According to MACE-MPA-0 (machine-learned potential), SnVAsO6 (P312) (remark: not the ground state) has a lowest optical phonon at the zone centre (negative if imaginary) of 160.5 cm⁻¹.

At the DFT (r2SCAN) level, InAu₂Sb (Pm) (uniaxially strained by -0.75% along [010]) shows a longest distance from Sb to its first shell of neighbours of 2.904 Å and a mean transverse strain of 0.298 %.

At the TM level, SnGe (F-43m) (+3% biaxial strain in the (001) plane) shows a calculated band gap of 0.0 eV.

At the HSE12 level, δ′-niobium nitride (+1.6% strain along the [0001] axis, no transverse cell relaxation) shows a calculated band gap of 0.0 eV. In experiments on unstrained NbN (δ, cubic, Fm-3m), the band gap is 0 eV (a metal, no gap).

According to LAK, NaKTl2Br4 (Cmmm) has a formation energy of -1.6 eV/atom.

According to DFT (r2SCAN), Ag₃SO₄F (P-43m) (uniaxially strained by -3% along [110]) (remark: without LO-TO splitting) has a highest zone-center phonon of 1066 cm-1.

At the r2SCAN+D3(BJ)-ATM level, CaAlNO (Pmc2₁) shows a static dielectric constant of 9.

At the hybrid DFT (HSE06) level, Sr₂LuSbO₆ (C2/m) (constrained to the Sr₂LuBiO₆ lattice) shows a calculated band gap of 4.9 eV.

At the HISS level, SrAgO₂ (P4/mmm) (remark: without LO-TO splitting) shows a highest zone-center phonon of 576 cm-1.

According to PET-OMAD-S (machine-learned potential), Cs₂HgGeSe₄ (I-42m) (uniaxially strained by -1.2% along [110]) has an energy relative to the unstrained cell of 0.210 meV/atom and a uniaxial stress, positive in tension of -0.181 GPa.

At the LAK level, Pt₄Pb (I4/m) shows a density of states within about 0.2 eV of the Fermi level of 0.883 states/eV per atom.

At the hybrid DFT (HSE06) level, Co₂PtNiAlSi (I2₁2₁2₁) (under biaxial strain of -1% in the (100) plane) shows a volume of 13 Å³/atom.

At the DFT (PBEsol) level, SnGe4Se2Te3 (Cm) shows a shear modulus (Hill average) of 29.01 GPa, a Young's modulus (Hill average) of 71.07 GPa, a Poisson's ratio (Hill average) of 0.225, a longitudinal speed of sound in a polycrystal of 3.627 km/s and a transverse speed of sound in a polycrystal of 2.161 km/s.

According to HISS, CrCoPd2 (P4/mmm) (remark: doubtful: it relaxed to a cell whose proportions differ from the given one's by over 8%) has a bulk modulus of 128 GPa.

According to SOGGA11, Sc2ZnO4 (R3m) (at 4 GPa) has a volume of 12 Å³/atom.

According to r2SCAN+D3(BJ), Sn₃S₂Se₄ (Cm) has a volume of 25 Å³/atom.

At the DFT (r2SCAN) level, RbGeSbBr₆ (P312) (uniaxially strained by +1% along [0001]) shows an energy relative to the unstrained cell of 0.067 meV/atom and a uniaxial stress, positive in tension of 0.056 GPa.

According to DFT (r2SCAN), CaAg2Ge2 (I4/mmm) (-2% uniaxial strain along [110]) (remark: without LO-TO splitting) has a highest zone-center phonon of 259 cm-1.

At the DFT (r2SCAN) level, MgScCu₂ (P6₃/mmc) (remark: without LO-TO splitting) shows a highest zone-center phonon of 299 cm-1.

According to DFT (PBEsol), GaB₂As₃ (P3m1) (constrained to the GaB₂P₃ lattice) has a lowest optical phonon at the zone centre (negative if imaginary) of 51.15 cm⁻¹.

At the r2SCAN+SOC level, ZrCu₂Ga (P6₃/mmc) shows a density of states within about 0.2 eV of the Fermi level of 0.420 states/eV per atom.

At the DFT-LDA level, Pt₈Ga (I4/mmm) (remark: doubtful: it includes the strain energy of another functional's geometry) shows a formation energy of -0.2 eV/atom.

At the DFT (r2SCAN) level, RuPdP (F-43m) shows a bulk modulus of 226 GPa.

At the DFT-LDA level, ordered Sn₀.₁₂₅Si₀.₈₇₅C (F-43m) shows an electron effective mass of 0.37 m_e.